Within HSE06, tetragonal AuAlI4 [#82] is found to have a calculated smallest direct band-gap energy Eg,dir of 3.54 eV, a bandgap calculated with spin–orbit coupling (SOC) of 3.23 eV, a theoretical density of 4.81 g/cm^3 and a decomposition energy (negative if stable) of 12 meV per atom.

Within HSE06, rhombohedral Ca2Lu2O5 [#166] is found to have a calculated smallest direct band-gap energy Eg,dir of 5.15 eV.